Calculated properties

crystal & symmetry & case & theory & remark & result \\
\hline
Zr$_{3}$C$_{2}$Sn MAX phase & - & scandium substitutional on zirconium ($\mathrm{Sc_{Zr}}$) (3-fold site), 1 in 18 & MS-PBEl & - & average DOS within approximately ±0.4 eV of the Fermi level 0.247 states/eV per atom \\
Fe$_{2}$TlSe$_{2}$ & I4/mmm, No. 139 & cobalt substitutional on iron ($\mathrm{Co_{Fe}}$), 1 in 10 & DFT-PBEsol & - & average DOS within approximately ±0.4 eV of the Fermi level 0.706 states/eV per atom; spin polarization around the Fermi energy 0.24 %; net magnetic moment of the simulation cell (spin only) 26.51 μ_B; largest atomic spin magnetic moment 2.593 μ_B \\
GdPt2Ge2 & P4/nmm & neutral Pt vacancy (4-fold site), 30-atom cell & DFT-PBEsol & - & average DOS within approximately ±0.4 eV of the Fermi level 0.762 states/eV per atom; spin polarization around the Fermi energy -36.40 %; net magnetic moment of the simulation cell (spin only) 42.27 μ_B; largest atomic spin magnetic moment 6.983 μ_B \\
TiPtNiZn & I$\bar{4}$m2, No. 119 & neutral platinum-site vacancy ($\mathrm{V_{Pt}}$), 32-atom cell & BEEF-vdW & doubtful: the average over energy may be far from the value at the Fermi level itself, and can even change the other way & average DOS within approximately ±0.4 eV of the Fermi level 0.610 states/eV per atom \\
Hf$_{2}$Nb$_{2}$TiC$_{5}$ & R3m, No. 160 & tantalum substitutional on titanium ($\mathrm{Ta_{Ti}}$), 1 in 4 & DFT (LDA) & - & average DOS within approximately ±0.4 eV of the Fermi level 0.294 states/eV per atom \\
Zr2AuGe2 & P4/mbm & - & optB88-vdW & - & average DOS within approximately ±0.4 eV of the Fermi level 0.425 states/eV per atom \\
Hf$_{2}$Ir & I4/mcm, No. 140 & silver substitutional on iridium ($\mathrm{Ag_{Ir}}$), 12.5% Ag & LAK & - & average DOS within approximately ±0.4 eV of the Fermi level 0.869 states/eV per atom \\
Ti$_{5}$Sn$_{3}$ & P6$_{3}$/mcm, No. 193 & germanium substitutional on tin ($\mathrm{Ge_{Sn}}$), 1 in 12 & DFT (LDA) & - & average DOS within approximately ±0.4 eV of the Fermi level 0.946 states/eV per atom \\
L12 Ni$_{3}$Fe & Pm$\bar{3}$m, No. 221 & indium substitutional on nickel ($\mathrm{In_{Ni}}$), 1 in 24 & DFT-PBEsol & - & average DOS within approximately ±0.4 eV of the Fermi level 0.929 states/eV per atom; spin polarization around the Fermi energy -61.63 %; largest atomic spin magnetic moment 2.881 μ_B \\
NiRh$_{2}$Al$_{3}$ & P$\bar{3}$m1, No. 164 & neutral rhodium-site vacancy ($\mathrm{V_{Rh}}$), 36-atom cell & DFT-PBEsol & - & average DOS within approximately ±0.4 eV of the Fermi level 0.469 states/eV per atom \\
La6RhSn2 & P31m & neutral H interstitial, 27-atom cell & DFT-PBEsol & - & average DOS within approximately ±0.4 eV of the Fermi level 1.135 states/eV per atom \\
TiRuAl5 & P4/mmm & Zr substituting for Ti, 1 in 4 & DFT-PBEsol & - & average DOS within approximately ±0.4 eV of the Fermi level 0.412 states/eV per atom \\
Fe5Ni7 & Cmmm & - & DFT-PBEsol & - & average DOS within approximately ±0.4 eV of the Fermi level 1.143 states/eV per atom; spin polarization around the Fermi energy -32.96 %; largest atomic spin magnetic moment 2.640 μ_B \\
Hf6IrSb2 & P31m & Bi substituting for Sb, 1 in 6 & optB88-vdW & - & average DOS within approximately ±0.4 eV of the Fermi level 0.664 states/eV per atom \\
Ti2NbMo3 & C2 & - & DFT-PBEsol & - & average DOS within approximately ±0.4 eV of the Fermi level 0.952 states/eV per atom \\
PdIn$_{6}$ & P4/mmm, No. 123 & neutral antisite indium on the palladium sublattice ($\mathrm{In_{Pd}}$), 28-atom cell & DFT-r2SCAN & - & average DOS within approximately ±0.4 eV of the Fermi level 0.430 states/eV per atom \\